Calculated properties

At the PBEsol level, GaSb11 in Cm shows a ΔHf of 0.03 eV/atom.